Formula & System & Theory & Remark & Result \\
\hline
methylated a-SiO$_{2}$ (SiOCH model) with 2.8 Si-CH$_{3}$ and 1.4 OH per nm² & reaction O-H* + RuCpEt(CO)2 → O-Ru(C5H5)(CO)2* + C2H6 (RuCpEt(CO)2 = dicarbonyl(cyclopentadienyl)(ethyl)ruthenium) at a full inhibitor layer of (dimethylamino)trimethylsilane (bound by SiMe3(NMe2) + H* → SiC3H9* + C2H7N; 0.7 per nm²), supercell area of 1.45 nm² & r2SCAN+rVV10 & an unconfirmed saddle; one patch of a glass that a learned potential made; the slab may have a lower form & Bader charge of the reacting O atom at the transition state -1.54 e; Bader charge of the reacting H atom at the transition state 0.33 e; Bader charge of the reacting Ru atom at the transition state 0.91 e; Bader charge of the reacting C atom at the transition state -0.34 e \\
amorphous InGaZnO4 (cooled at 3 K/ps) & O atom (neighbours Ga at 1.82 Å (which has 4 O), Zn at 1.97 Å (3 O), Zn at 2.02 Å (5 O); 2.73 Å from the defect) at an O vacancy holding one H (charge +1; as H on metal; the missing O was bonded to 1 In, 1 Ga and 1 Zn; nearest metals In at 1.7 Å, Ga at 2.1 Å, Zn at 2.2 Å, Zn at 2.8 Å and Ga at 3.0 Å) & r2SCAN meta-GGA & not checked against measurements; a learned potential made the glass; without the cell's charged background, about 0.2 eV higher per unit of positive charge; with the core hole its sign may differ & initial-state O 1s binding-energy shift (relative to its element's mean in the defect-free film) -0.07 eV; initial-state O 1s binding-energy shift (relative to the same atom without the defect) -0.36 eV \\